First-principles data

Compound; Case; Theory; Remark; Change in electronic energy from quartet to doublet [eV]
gaseous MoO(NH2); name: amidooxomolybdenum; B2GP-PLYP-D3(BJ)//ωB97X-D3(BJ); the doublet is spin-contaminated, so the true gap may differ much; 0.55
gaseous RuCl2(CO)⁺; quartet, cation of: carbonyldichlororuthenium; B2GP-PLYP-D3(BJ)//ωB97X-D3(BJ); a ground state's spin is unsure; 0.05